Simulation summary

C [Fd-3m], N on C's site next to N on C's site, charge +1, D3d symmetry | r2SCAN meta-GGA | average N–C distance over 3 neighbors for the second of the defect's two N atoms 1.480 Å | average N–C bond length over 3 bonds to one of the two N atoms in the defect 1.480 Å | total spin moment m$_{spin}$ 1 μB